Simulation summary

According to RPBE//r2SCAN+rVV10, the reaction Ge-O-H* + SiH3(NiPr2) → Ge-O-SiH3* + HNiPr2 (next cycle's ligand exchange; following O-H* + GeCl4 → O-GeCl3* + HCl and then O-GeCl3* + H2O → O-GeCl2(OH)* + HCl and then O-GeCl2(OH)* + H2O → O-GeCl(OH)2* + HCl and then O-GeCl(OH)2* + H2O → O-Ge(OH)3* + HCl; the grafted Ge is bonded to one O of the surface) on α-cristobalite SiO2(101) at a hydroxyl coverage of 4.9 nm⁻² (one OH per silanol Si) (1.63 nm² supercell) (remark: r2SCAN+rVV10 missed its lab check on barriers; a higher saddle may lie on the way; the saddle covers only a later part of the step; the saddle covers only part of the step) has an E(TS) − E(adsorbed products) of 0.87 eV.